SiP (R-3m)
functional: r2SCAN with spin–orbit coupling
SOC-induced valence-band spin splitting: 0.00 meV
valence-band spin-splitting coefficient α: 0.00 eV Å
spin splitting ΔCB: 0.00 meV
conduction-band spin-splitting coefficient α: 0.00 eV Å